Relaxed structures from a DFT study of P on C's site next to a vacancy of C in SiC (P63mc)

They can include metastable forms and reference structures, such as a clean host or a free molecule. Learned potentials proposed many of the starting structures, and made any amorphous part.

A periodic cell (C78PSi80, charge -1), relaxed in HSE06:
159
Lattice="-6.1558 10.6622 0 7.6948 -2.6655 -10.0772 -12.3116 -5.3311 0" pbc="T T T"
Si 1.54 -2.613 -10.072
Si 1.543 2.649 -10.073
Si -0.004 5.336 -10.074
Si 3.053 5.289 -10.071
Si 0.102 -5.357 -10.002
Si -7.676 2.527 -9.983
Si -1.433 2.576 -10.011
Si -3.072 5.541 -10.014
C -6.15 -5.329 -8.202
C -3.069 -5.33 -8.198
C -7.7 -2.665 -8.194
C -4.616 -2.658 -8.201
C 4.614 -2.657 -8.196
C -1.546 -2.643 -8.19
C 1.534 -2.641 -8.18
C -9.251 -0.015 -8.178
C -6.173 0.007 -8.197
C -3.103 0.028 -8.209
C -0.01 0.009 -8.187
C 3.073 0.01 -8.195
C -10.78 2.654 -8.196
C -4.715 2.716 -8.195
C -1.543 2.665 -8.155
C 1.528 2.66 -8.181
C -0.008 5.331 -8.186
C -3.087 5.37 -8.152
C -7.754 2.638 -8.105
C -6.165 5.391 -8.116
Si -4.604 -6.229 -7.586
Si -6.154 -3.547 -7.579
Si -3.076 -3.548 -7.574
Si -7.698 -0.888 -7.558
Si -4.631 -0.869 -7.581
Si -1.564 -0.864 -7.57
Si 1.534 -0.874 -7.551
Si 4.614 -0.883 -7.577
Si -3.16 1.817 -7.609
Si 3.079 1.78 -7.553
Si -7.691 4.439 -7.555
Si -1.55 4.456 -7.552
Si -0.007 7.112 -7.561
Si -0.012 -3.521 -7.532
Si -9.263 1.759 -7.522
Si -6.174 1.788 -7.539
Si -0.006 1.774 -7.53
Si 1.53 4.435 -7.547
Si -4.649 4.451 -7.543
Si -3.087 7.138 -7.533
C -7.701 -6.228 -5.698
C -9.227 -3.557 -5.658
C -6.149 -3.554 -5.694
C -3.074 -3.551 -5.68
C -10.777 -0.898 -5.653
C -7.694 -0.896 -5.659
C -4.619 -0.87 -5.688
C -1.546 -0.875 -5.667
C 1.539 -0.88 -5.66
C -12.317 1.775 -5.666
C -3.092 1.794 -5.685
C -10.751 4.424 -5.709
C -7.681 4.435 -5.667
C -1.542 4.449 -5.66
C -3.086 7.12 -5.652
C -9.25 1.756 -5.635
C -6.167 1.771 -5.641
C 0.002 1.777 -5.645
C -4.616 4.459 -5.644
C -6.161 7.132 -5.641
Si -6.147 -5.352 -5.125
Si -4.616 -2.642 -5.087
Si -3.085 0.021 -5.056
Si -9.216 5.32 -5.085
Si -9.222 -5.335 -5.034
Si -10.764 -2.673 -5.024
Si -7.681 -2.677 -5.03
Si -1.545 -2.653 -5.039
Si -9.234 -0.016 -5.022
Si -6.159 0.002 -5.038
Si 0.002 0.001 -5.031
Si -10.776 2.66 -5.037
Si -7.702 2.657 -5.038
Si -4.626 2.674 -5.045
Si -1.549 2.669 -5.047
Si -6.155 5.342 -5.039
Si -3.082 5.339 -5.032
Si -0.001 5.33 -5.035
Si -4.622 8.008 -5.026
Si -1.544 8 -5.042
C -12.274 5.28 -3.299
C -9.209 -5.353 -3.153
C -4.611 -2.634 -3.208
C -3.073 0.012 -3.159
C -13.857 2.659 -3.166
C -10.769 2.657 -3.153
C -4.615 2.672 -3.15
C -1.532 2.667 -3.155
C -9.204 5.318 -3.203
C -10.751 -2.68 -3.138
C -7.664 -2.69 -3.142
C -12.304 -0.005 -3.15
C -9.223 -0.023 -3.134
C -6.148 0.003 -3.15
C 0.016 -0.004 -3.141
C -7.696 2.663 -3.149
C -6.158 5.332 -3.148
C -3.074 5.332 -3.146
C -7.7 8.001 -3.147
C -4.621 7.991 -3.145
Si -10.769 6.215 -2.763
Si -10.729 -4.462 -2.509
Si -7.595 -4.517 -2.522
Si -12.293 -1.784 -2.52
Si -9.198 -1.808 -2.499
Si -6.149 -1.77 -2.515
Si -3.078 -1.765 -2.533
Si -13.844 0.888 -2.517
Si -10.764 0.883 -2.514
Si -7.691 0.885 -2.518
Si -4.613 0.899 -2.522
Si -1.524 0.892 -2.524
Si -15.391 3.54 -2.508
Si -12.318 3.549 -2.524
Si -9.237 3.55 -2.53
Si -6.158 3.553 -2.522
Si -3.072 3.556 -2.521
Si -7.695 6.218 -2.529
Si -4.618 6.214 -2.516
Si -6.153 8.88 -2.515
C -12.391 3.57 -0.67
C -10.702 -4.472 -0.613
C -12.277 -1.788 -0.627
C -9.182 -1.811 -0.609
C -6.138 -1.677 -0.621
C -13.852 0.862 -0.625
C -10.767 0.898 -0.625
C -7.696 0.897 -0.624
C -4.6 0.915 -0.625
C -1.502 0.9 -0.629
C -15.445 3.458 -0.624
C -9.231 3.529 -0.631
C -6.164 3.547 -0.625
C -3.066 3.551 -0.627
P -10.969 6.178 -0.613
C -7.69 6.217 -0.625
C -4.629 6.186 -0.622
C -9.206 8.935 -0.631
C -6.161 8.87 -0.623
Si -13.13 5.631 -0.176
Si -13.826 -2.659 -0.01
Si -10.725 -2.687 -0.005
Si -12.299 -0.003 -0.013
Si -9.224 -0.01 -0.002
Si -3.05 0.039 -0.006
Si -13.855 2.654 -0.022
Si -10.843 2.717 -0.025
Si -7.701 2.652 -0.001
Si -4.61 2.68 -0.005
Si -18.432 5.318 -0.004
Si -3.074 5.323 -0.005

A periodic cell (C78PSi80, net moment 1 μB), relaxed in HSE06:
159
Lattice="-6.1558 10.6622 0 7.6948 -2.6655 -10.0772 -12.3116 -5.3311 0" pbc="T T T"
Si -6.153 -5.337 -10.072
Si -0.009 -5.341 -10.075
Si -1.541 -2.667 -10.075
Si 1.533 -2.672 -10.072
Si 4.606 -2.679 -10.073
Si -3.09 -0.002 -10.074
Si -0.007 -0.001 -10.071
Si 3.074 -0.004 -10.073
Si 1.526 2.667 -10.073
Si 4.614 2.663 -10.076
Si -0.01 5.324 -10.07
Si -1.577 2.654 -10.045
Si -3.106 5.302 -10.045
C -6.12 0.003 -8.26
C -7.677 2.696 -8.262
C -6.151 -5.332 -8.189
C -3.076 -5.326 -8.196
C -7.684 -2.652 -8.191
C -4.611 -2.667 -8.194
C -1.534 -2.663 -8.187
C 1.541 -2.665 -8.187
C 4.619 -2.668 -8.189
C -9.218 0.009 -8.197
C -3.071 0.006 -8.179
C 0.002 0.003 -8.185
C 3.08 0.002 -8.189
C -10.759 2.668 -8.195
C -1.54 2.668 -8.166
C 1.543 2.671 -8.188
C -6.148 5.333 -8.18
C -3.077 5.324 -8.167
C 0.007 5.332 -8.184
Si -5.897 1.929 -8.089
Si -4.609 -6.217 -7.565
Si -6.148 -3.551 -7.566
Si -3.074 -3.552 -7.563
Si 0.004 -3.557 -7.558
Si -7.662 -0.857 -7.586
Si -4.609 -0.884 -7.579
Si -1.539 -0.883 -7.557
Si 1.539 -0.888 -7.561
Si 4.62 -0.889 -7.564
Si -9.193 1.79 -7.588
Si 0.001 1.78 -7.552
Si 3.085 1.784 -7.566
Si -7.688 4.447 -7.58
Si 1.552 4.45 -7.563
Si -3.08 7.104 -7.555
Si 0.009 7.11 -7.564
Si -3.108 1.812 -7.494
Si -4.604 4.395 -7.496
Si -1.535 4.443 -7.548
P -6.081 1.82 -5.843
C -7.693 -6.214 -5.673
C -9.23 -3.562 -5.674
C -6.149 -3.555 -5.67
C -3.074 -3.552 -5.663
C -10.759 -0.883 -5.669
C -7.7 -0.912 -5.681
C -4.584 -0.929 -5.664
C -1.534 -0.89 -5.661
C 1.536 -0.892 -5.67
C -12.318 1.78 -5.671
C -9.257 1.783 -5.682
C 0.032 1.778 -5.659
C -10.773 4.446 -5.669
C -1.526 4.448 -5.651
C -7.714 4.49 -5.665
C -6.156 7.111 -5.661
C -3.071 7.13 -5.665
C -2.994 1.773 -5.598
C -4.581 4.512 -5.602
Si -7.699 -2.683 -5.057
Si 3.072 -0.006 -5.056
Si -10.79 2.667 -5.056
Si -1.539 8.007 -5.053
Si -6.157 -5.33 -5.05
Si -10.753 -2.661 -5.045
Si -4.603 -2.694 -5.031
Si -1.537 -2.665 -5.036
Si -6.138 -0.183 -4.994
Si -12.298 0.005 -5.042
Si -9.225 0.004 -5.046
Si -3.06 -0.009 -5.018
Si 0.003 -0.001 -5.043
Si -1.479 2.671 -5.016
Si -7.844 2.772 -4.994
Si -6.155 5.349 -5.019
Si -9.253 5.356 -5.031
Si -3.046 5.376 -5.021
Si -4.619 7.998 -5.043
Si -4.402 2.788 -4.929
C -9.249 -5.335 -3.176
C -10.766 -2.661 -3.158
C -7.694 -2.658 -3.174
C -12.302 0.001 -3.155
C -9.229 0.002 -3.157
C -0.008 -0.004 -3.157
C -13.857 2.659 -3.172
C -10.765 2.661 -3.173
C -12.326 5.323 -3.165
C -4.624 7.994 -3.155
C -4.624 -2.685 -3.13
C -6.152 -0.013 -3.132
C -3.08 -0.013 -3.133
C -7.703 2.675 -3.132
C -4.591 2.679 -3.089
C -1.523 2.67 -3.129
C -9.254 5.334 -3.13
C -6.167 5.336 -3.134
C -3.071 5.336 -3.137
C -7.702 7.992 -3.145
Si -7.716 -4.436 -2.561
Si -12.314 3.535 -2.559
Si -10.784 -4.44 -2.539
Si -12.298 -1.773 -2.513
Si -9.229 -1.778 -2.523
Si -6.159 -1.798 -2.498
Si -3.086 -1.792 -2.501
Si -13.844 0.885 -2.528
Si -10.769 0.891 -2.521
Si -7.699 0.886 -2.518
Si -4.608 0.882 -2.505
Si -1.539 0.885 -2.513
Si -15.394 3.552 -2.538
Si -9.252 3.561 -2.497
Si -6.155 3.565 -2.505
Si -3.05 3.568 -2.479
Si -10.81 6.198 -2.48
Si -7.711 6.22 -2.502
Si -4.618 6.222 -2.514
Si -6.161 8.882 -2.52
C -10.808 -4.435 -0.656
C -12.318 3.49 -0.701
C -13.911 6.244 -0.703
C -12.311 -1.779 -0.624
C -9.235 -1.775 -0.626
C -6.165 -1.787 -0.611
C -13.856 0.858 -0.647
C -10.771 0.886 -0.625
C -7.696 0.888 -0.625
C -4.624 0.881 -0.617
C -1.553 0.88 -0.621
C -15.393 3.552 -0.648
C -9.246 3.551 -0.611
C -6.162 3.553 -0.617
C -3.075 3.551 -0.601
C -7.725 6.212 -0.61
C -4.625 6.217 -0.622
C -9.255 8.861 -0.609
C -6.165 8.88 -0.625
C -10.86 6.169 -0.544
Si -13.852 2.626 -0.054
Si -15.429 5.35 -0.057
Si -10.776 -2.666 -0.007
Si -12.311 -0.004 -0.005
Si -0.011 -0.002 -0.007
Si -12.489 5.229 -0.024
Si -4.617 7.999 -0.01

A periodic cell (C78PSi80, charge +2, net moment 1 μB), relaxed in HSE06:
159
Lattice="-6.1558 10.6622 0 7.6948 -2.6655 -10.0772 -12.3116 -5.3311 0" pbc="T T T"
Si 4.624 -2.667 -10.076
Si -3.077 0.004 -10.075
Si 6.152 -0.003 -10.073
Si 0.008 5.324 -10.074
C -6.157 -5.333 -8.185
C -3.087 -5.327 -8.191
P 1.639 -2.788 -8.195
C -7.691 -2.654 -8.191
C -4.631 -2.659 -8.191
C -1.578 -2.659 -8.192
C 4.694 -2.672 -8.187
C -9.224 -0.002 -8.189
C -6.15 0.002 -8.193
C -3.071 0.016 -8.185
C -0.017 0.035 -8.187
C 3.104 0.029 -8.189
C -7.696 2.646 -8.196
C -10.73 2.678 -8.192
C -4.619 2.655 -8.205
C 1.537 2.671 -8.188
C -1.578 2.758 -8.183
C -6.215 5.293 -8.211
C 0.043 5.352 -8.188
Si -4.617 -6.215 -7.555
Si -6.163 -3.552 -7.56
Si -3.114 -3.551 -7.559
Si -7.686 -0.884 -7.56
Si -4.615 -0.882 -7.56
Si -9.221 1.767 -7.557
Si -6.169 1.765 -7.558
Si -3.077 1.792 -7.551
Si 3.092 1.804 -7.558
Si -7.742 4.4 -7.558
Si -4.731 4.386 -7.577
Si 1.565 4.44 -7.552
Si 0.082 7.126 -7.553
Si -0.197 -3.664 -7.478
Si -1.544 -0.881 -7.546
Si 4.626 -0.888 -7.54
Si 1.558 -0.702 -7.48
Si -0.018 1.829 -7.549
Si -1.471 4.532 -7.479
Si -2.72 6.841 -7.429
C -7.696 -6.225 -5.653
C -9.237 -3.554 -5.668
C -6.159 -3.555 -5.667
C -3.081 -3.554 -5.666
C -10.768 -0.889 -5.663
C -7.691 -0.886 -5.667
C -4.615 -0.886 -5.666
C -1.534 -0.891 -5.657
C -12.295 1.778 -5.659
C -9.227 1.776 -5.664
C -6.152 1.783 -5.669
C -3.073 1.78 -5.662
C -0.003 1.782 -5.661
C -10.771 4.443 -5.662
C -7.696 4.439 -5.669
C -4.599 4.46 -5.698
C 1.541 -0.869 -5.628
C -1.523 4.441 -5.617
C -6.182 7.096 -5.626
C -3.041 7.085 -5.605
Si -7.7 -2.666 -5.055
Si -4.62 -2.667 -5.056
Si -6.154 0.002 -5.051
Si -4.61 2.663 -5.053
Si -9.222 -5.321 -5.018
Si -6.154 -5.331 -5.042
Si -10.772 -2.664 -5.037
Si -1.56 -2.659 -5.015
Si -12.288 0.008 -5.016
Si -9.231 0 -5.045
Si -3.075 -0.004 -5.044
Si -0.009 0.01 -5.019
Si -13.82 2.671 -5.007
Si -10.758 2.669 -5.032
Si -7.695 2.665 -5.042
Si -1.536 2.656 -5.02
Si -9.236 5.331 -5.042
Si -6.165 5.322 -5.025
Si -3.064 5.317 -4.99
Si -4.615 7.993 -5.044
C -10.778 -2.667 -3.152
C -7.712 -2.674 -3.171
C -4.618 -2.672 -3.165
C -9.242 -0.001 -3.16
C -6.157 0.005 -3.155
C -3.071 -0.006 -3.154
C -7.696 2.675 -3.157
C -4.615 2.679 -3.169
C -12.315 5.327 -3.154
C -9.231 5.332 -3.152
C -4.618 7.992 -3.157
C -9.234 -5.332 -3.142
C -12.309 0.001 -3.138
C -0.002 0.001 -3.14
C -13.844 2.665 -3.134
C -10.768 2.668 -3.144
C -1.541 2.661 -3.139
C -6.154 5.325 -3.146
C -3.081 5.322 -3.126
C -7.703 7.999 -3.131
Si -6.174 -1.797 -2.593
Si -7.717 0.901 -2.556
Si -4.597 0.902 -2.562
Si -10.777 6.208 -2.55
Si -10.773 -4.441 -2.517
Si -7.698 -4.447 -2.527
Si -12.313 -1.778 -2.514
Si -9.244 -1.776 -2.532
Si -3.089 -1.779 -2.525
Si -13.848 0.887 -2.509
Si -10.773 0.892 -2.514
Si -1.536 0.887 -2.511
Si -3.076 3.549 -2.508
Si -15.39 3.551 -2.518
Si -12.307 3.552 -2.514
Si -9.234 3.559 -2.516
Si -6.156 3.551 -2.521
Si -7.696 6.218 -2.517
Si -4.619 6.219 -2.512
Si -6.155 8.887 -2.516
C -6.196 -1.803 -0.696
C -7.721 0.905 -0.66
C -4.589 0.902 -0.67
C -10.773 -4.441 -0.626
C -12.319 -1.778 -0.621
C -9.25 -1.775 -0.635
C -13.853 0.887 -0.622
C -10.775 0.893 -0.62
C -1.539 0.88 -0.619
C -15.394 3.549 -0.627
C -12.313 3.549 -0.623
C -9.234 3.567 -0.614
C -6.155 3.554 -0.625
C -3.079 3.551 -0.618
C -13.858 6.214 -0.631
C -10.786 6.197 -0.639
C -7.696 6.221 -0.622
C -4.621 6.22 -0.622
C -9.263 8.869 -0.586
C -6.161 8.886 -0.623
Si -6.156 0.004 -0.274
Si -10.836 7.965 -0.154
Si -10.785 -2.667 -0.005
Si -7.735 -2.678 -0.031
Si -12.317 0 -0.001
Si -9.246 -0.003 -0.011
Si -13.854 2.662 -0.004
Si -7.694 2.679 -0.007
Si -4.616 2.675 -0.007
Si -18.46 5.332 -0.002
Si -15.398 5.322 -0.008
Si -12.33 5.315 -0.017
Si -9.233 5.347 0
Si -6.155 5.333 -0.001
Si -3.079 5.333 -0.001
Si -4.618 7.994 0.001

A periodic cell (C78PSi80, charge +3), relaxed in HSE06:
159
Lattice="-6.1558 10.6622 0 7.6948 -2.6655 -10.0772 -12.3116 -5.3311 0" pbc="T T T"
Si -6.153 -5.33 -10.073
Si -3.076 0.003 -10.076
C -6.158 -5.34 -8.185
C -3.082 -5.328 -8.191
C -7.688 -2.651 -8.191
C -4.635 -2.662 -8.19
C -1.586 -2.662 -8.191
P 1.592 -2.749 -8.212
C 4.677 -2.692 -8.194
C -9.231 -0.002 -8.19
C -6.147 0.007 -8.193
C -3.075 0.01 -8.185
C -0.019 0.032 -8.189
C 3.106 0.032 -8.19
C -7.695 2.648 -8.193
C -10.74 2.672 -8.193
C -4.602 2.679 -8.197
C -1.571 2.719 -8.193
C 1.537 2.67 -8.189
C -6.184 5.295 -8.2
C 0.013 5.348 -8.193
Si -4.617 -6.22 -7.555
Si -6.165 -3.555 -7.559
Si -3.12 -3.552 -7.558
Si -7.689 -0.883 -7.559
Si -4.618 -0.887 -7.559
Si -9.226 1.766 -7.555
Si -6.174 1.762 -7.551
Si 3.096 1.808 -7.557
Si -7.746 4.397 -7.551
Si 1.559 4.437 -7.551
Si 0.07 7.121 -7.551
Si -0.21 -3.661 -7.468
Si -1.546 -0.883 -7.546
Si 4.621 -0.892 -7.54
Si 1.555 -0.683 -7.476
Si -3.075 1.778 -7.545
Si -0.007 1.813 -7.548
Si -4.802 4.342 -7.465
Si -1.451 4.447 -7.495
Si -2.803 6.886 -7.459
C -7.698 -6.229 -5.655
C -9.237 -3.554 -5.667
C -6.16 -3.557 -5.665
C -3.081 -3.555 -5.664
C -10.773 -0.89 -5.665
C -7.693 -0.887 -5.666
C -4.615 -0.888 -5.664
C -1.533 -0.891 -5.658
C -12.297 1.777 -5.661
C -9.229 1.775 -5.663
C -6.152 1.781 -5.664
C -3.074 1.78 -5.661
C -0.003 1.781 -5.661
C -10.772 4.441 -5.662
C -7.697 4.439 -5.664
C 1.542 -0.869 -5.627
C -4.617 4.448 -5.649
C -1.534 4.444 -5.64
C -6.182 7.093 -5.622
C -3.045 7.074 -5.622
Si -7.7 -2.666 -5.055
Si -4.621 -2.668 -5.06
Si -6.157 -0.001 -5.052
Si -3.074 -0.004 -5.05
Si -9.221 -5.321 -5.017
Si -6.155 -5.334 -5.045
Si -10.771 -2.664 -5.034
Si -1.559 -2.659 -5.02
Si -12.29 0.01 -5.021
Si -9.234 -0.001 -5.045
Si -0.008 0.009 -5.017
Si -4.612 2.646 -5.029
Si -13.82 2.667 -5.012
Si -10.76 2.668 -5.032
Si -7.698 2.663 -5.039
Si -1.537 2.653 -5.022
Si -9.24 5.33 -5.042
Si -6.181 5.328 -5.001
Si -3.065 5.316 -4.986
Si -4.616 7.994 -5.045
C -7.709 -2.673 -3.168
C -4.611 -2.668 -3.157
C -9.243 -0.002 -3.161
C -6.156 0.007 -3.152
C -3.066 0.003 -3.164
C -7.695 2.675 -3.158
C -4.613 2.676 -3.157
C -12.314 5.327 -3.152
C -9.228 5.33 -3.151
C -4.612 7.992 -3.16
C -9.23 -5.331 -3.141
C -10.775 -2.666 -3.149
C -12.311 0 -3.143
C 0.002 0.002 -3.14
C -13.844 2.664 -3.138
C -10.769 2.667 -3.145
C -1.538 2.666 -3.143
C -6.155 5.326 -3.134
C -3.078 5.323 -3.127
C -7.692 7.997 -3.139
Si -6.176 -1.79 -2.605
Si -3.062 -1.764 -2.561
Si -7.722 0.903 -2.559
Si -4.593 0.903 -2.561
Si -10.773 6.2 -2.565
Si -10.769 -4.44 -2.516
Si -7.697 -4.447 -2.526
Si -12.309 -1.776 -2.514
Si -9.241 -1.775 -2.529
Si -13.845 0.889 -2.508
Si -10.774 0.891 -2.517
Si -1.529 0.892 -2.514
Si -6.156 3.55 -2.515
Si -15.386 3.552 -2.518
Si -12.306 3.551 -2.514
Si -9.234 3.554 -2.518
Si -3.072 3.551 -2.505
Si -7.694 6.219 -2.515
Si -4.615 6.22 -2.509
Si -6.147 8.888 -2.519
C -6.177 -1.8 -0.684
C -7.722 0.906 -0.665
C -4.584 0.905 -0.672
C -10.769 -4.441 -0.625
C -12.312 -1.776 -0.621
C -9.235 -1.776 -0.628
C -13.849 0.892 -0.622
C -10.774 0.893 -0.622
C -1.534 0.887 -0.621
C -15.39 3.551 -0.626
C -12.308 3.56 -0.619
C -9.233 3.565 -0.619
C -6.153 3.554 -0.623
C -3.074 3.555 -0.618
C -13.854 6.216 -0.629
C -10.774 6.209 -0.626
C -7.693 6.222 -0.622
C -4.616 6.221 -0.621
C -9.22 8.892 -0.626
C -6.152 8.886 -0.624
Si -10.77 7.998 -0.354
Si -6.153 0.018 -0.287
Si -12.301 -5.33 -0.003
Si -10.779 -2.667 -0.005
Si -7.722 -2.684 -0.027
Si -15.385 0.005 -0.001
Si -12.315 0.001 -0.001
Si -9.246 -0.002 -0.011
Si -3.064 0.012 -0.009
Si -16.924 2.664 0
Si -13.85 2.666 -0.005
Si -7.693 2.679 -0.009
Si -4.611 2.68 -0.007
Si -15.397 5.322 -0.008
Si -12.329 5.328 -0.015
Si -9.219 5.337 -0.006
Si -6.148 5.332 -0.001
Si -7.672 7.988 -0.006

A periodic cell (C78PSi80, charge +2, net moment 1 μB), relaxed in HSE06:
159
Lattice="-6.1558 10.6622 0 7.6948 -2.6655 -10.0772 -12.3116 -5.3311 0" pbc="T T T"
Si -6.152 -5.336 -10.075
Si -1.551 2.658 -10.069
Si -3.089 5.322 -10.07
C -6.148 -0.039 -8.264
C -7.725 2.69 -8.266
C -6.149 -5.331 -8.19
C -3.073 -5.329 -8.196
C -7.689 -2.666 -8.194
C -4.611 -2.664 -8.195
C -1.538 -2.667 -8.19
C 1.541 -2.67 -8.19
C 4.623 -2.663 -8.193
C -9.226 0.002 -8.196
C -3.101 0.044 -8.182
C 0 0.003 -8.189
C 3.078 -0.003 -8.192
C -10.769 2.67 -8.198
C -1.517 2.685 -8.183
C 1.547 2.669 -8.193
C -6.128 5.286 -8.183
C -3.05 5.336 -8.183
C 0.014 5.337 -8.189
Si -6.098 1.81 -8.028
Si -4.614 -6.218 -7.562
Si -6.151 -3.555 -7.563
Si -3.078 -3.556 -7.561
Si 0.01 -3.552 -7.551
Si -7.696 -0.891 -7.576
Si -4.62 -0.897 -7.568
Si -1.53 -0.883 -7.551
Si 1.541 -0.89 -7.559
Si 4.621 -0.885 -7.562
Si -9.236 1.775 -7.578
Si 0.029 1.774 -7.551
Si 3.084 1.774 -7.564
Si -7.703 4.442 -7.569
Si 1.549 4.445 -7.561
Si -3.068 7.132 -7.553
Si 0.006 7.114 -7.563
Si -2.961 1.782 -7.479
Si -4.554 4.537 -7.481
Si -1.507 4.459 -7.544
P -6.097 1.809 -5.811
C -7.694 -6.215 -5.67
C -9.232 -3.567 -5.672
C -6.151 -3.557 -5.666
C -3.074 -3.553 -5.665
C -10.761 -0.886 -5.669
C -7.708 -0.922 -5.675
C -4.589 -0.931 -5.666
C -1.536 -0.888 -5.665
C 1.535 -0.894 -5.669
C -12.32 1.78 -5.669
C -9.268 1.779 -5.676
C 0.03 1.777 -5.662
C -10.774 4.445 -5.666
C -7.717 4.485 -5.666
C -1.521 4.45 -5.655
C -6.155 7.107 -5.664
C -3.07 7.129 -5.666
C -3.001 1.781 -5.625
C -4.576 4.501 -5.629
Si 3.073 -0.008 -5.051
Si -6.159 -5.332 -5.049
Si -10.751 -2.662 -5.042
Si -7.704 -2.696 -5.049
Si -4.605 -2.7 -5.032
Si -1.539 -2.667 -5.037
Si -6.147 -0.207 -4.986
Si -12.291 0.008 -5.039
Si -9.232 -0.002 -5.039
Si -3.065 -0.02 -5.019
Si 0.006 -0.002 -5.04
Si -13.848 2.678 -5.047
Si -10.801 2.67 -5.047
Si -1.466 2.682 -5.014
Si -7.868 2.774 -4.986
Si -6.167 5.348 -5.02
Si -9.258 5.356 -5.032
Si -3.029 5.38 -5.02
Si -4.617 8 -5.04
Si -4.4 2.788 -4.935
C -9.245 -5.335 -3.165
C -10.766 -2.662 -3.157
C -7.695 -2.667 -3.159
C -12.301 0 -3.154
C -9.231 -0.001 -3.152
C -0.007 -0.004 -3.159
C -13.855 2.66 -3.161
C -10.771 2.664 -3.157
C -12.322 5.325 -3.155
C -7.698 7.994 -3.151
C -4.623 7.993 -3.157
C -4.62 -2.681 -3.134
C -6.154 -0.015 -3.132
C -3.078 -0.007 -3.143
C -7.705 2.673 -3.132
C -4.591 2.678 -3.104
C -1.525 2.669 -3.137
C -9.248 5.334 -3.133
C -6.161 5.332 -3.143
C -3.072 5.333 -3.145
Si -7.711 -4.445 -2.553
Si -12.318 3.542 -2.55
Si -10.786 -4.439 -2.542
Si -12.297 -1.774 -2.515
Si -9.231 -1.78 -2.521
Si -6.158 -1.799 -2.5
Si -3.079 -1.788 -2.511
Si -13.842 0.881 -2.532
Si -10.771 0.889 -2.519
Si -7.702 0.883 -2.518
Si -4.608 0.88 -2.51
Si -1.535 0.885 -2.516
Si -15.397 3.55 -2.539
Si -9.252 3.561 -2.499
Si -6.156 3.564 -2.509
Si -3.048 3.567 -2.482
Si -10.798 6.204 -2.499
Si -7.704 6.222 -2.511
Si -4.616 6.222 -2.517
Si -6.159 8.883 -2.523
C -10.809 -4.433 -0.658
C -13.856 0.854 -0.652
C -12.325 3.51 -0.658
C -13.897 6.227 -0.66
C -12.309 -1.779 -0.625
C -9.232 -1.78 -0.621
C -6.161 -1.787 -0.612
C -10.772 0.89 -0.62
C -7.695 0.887 -0.626
C -4.623 0.882 -0.624
C -1.55 0.884 -0.626
C -15.397 3.548 -0.646
C -3.075 3.549 -0.608
C -9.242 3.553 -0.612
C -6.159 3.552 -0.623
C -10.833 6.183 -0.557
C -7.712 6.216 -0.619
C -4.622 6.215 -0.626
C -9.245 8.869 -0.619
C -6.162 8.882 -0.629
Si -13.867 2.611 -0.067
Si -15.448 5.342 -0.07
Si -12.427 5.264 -0.069
Si -10.777 -2.666 -0.009
Si -7.697 -2.672 -0.009
Si -12.311 -0.008 -0.007
Si -9.234 -0.002 -0.004
Si -6.159 -0.003 -0.001
Si -3.084 -0.006 -0.003
Si -0.014 -0.002 -0.011
Si -10.777 2.665 -0.007
Si -7.695 2.663 0
Si -4.618 2.66 0.001
Si -6.161 5.33 -0.002
Si -3.083 5.322 -0.002
Si -7.697 7.994 0
Si -4.623 7.993 -0.011
